Simulation summary

Calculations on monolayer MoSi2N4 on Ag(100) with r²SCAN+rVV10 yield an energy per unit area to separate the interface into unrelaxed slabs of 0.434 J/m2, an interlayer distance of 3.08 Å, a work function Φ of the contact of 4.29 eV and a ΔE_vac on adding the sheet of -0.685 eV.
Calculations on the cubic Ar(110)/hexagonal GaN(11-20) heterojunction with r²SCAN+rVV10 with HSE06 band edges yield a valence band discontinuity ΔE_v (positive if higher in Ar) of -4.91 eV and a conduction band discontinuity ΔE_c (positive if higher in Ar) of 2.30 eV.
Calculations on an Er3Si5/Si(001) Schottky junction with r²SCAN with HSE06 band edges (remark: 4f levels left out) yield a Schottky barrier to the conduction band of 0.174 eV and a Schottky barrier to the valence band of 0.945 eV.
With r²SCAN+rVV10, we obtain for the tetragonal CoPt(001)/D022 NbGa3(001) interface a work of separation of 4.52 J/m2, a shortest nearest-neighbour distance across the interface of 2.53 Å and a work function difference (CoPt minus NbGa3) of 0.0738 eV.
With HSE06 with r²SCAN's spin-orbit shift, we obtain for MgI2 on HfS2 a calculated band gap E_g of HfS2 of 2.01 eV and a calculated band gap E_g of MgI2 of 4.25 eV.
Calculations on Ta(110) on AlF3(10−10) (rhombohedral trifluoride structure) with r²SCAN+rVV10 with HSE06 band edges yield a Schottky barrier to the conduction band of 3.32 eV.
With r²SCAN+rVV10, we obtain for the orthorhombic NiGe(011)/trigonal CaMg2N2(10-11) interface (remark: this method failed a lab check: work of separation) a work of separation of 1.37 J/m2.
With r²SCAN+rVV10 with HSE06 band edges, we obtain for the SiO2(110) (I-42d)/cubic Lu2Ti2O7(100) heterojunction, coincidence cell 3 a valence band discontinuity ΔE_v (positive if higher in SiO2) of -1.53 eV and a conduction band discontinuity ΔE_c (positive if higher in SiO2) of 2.02 eV.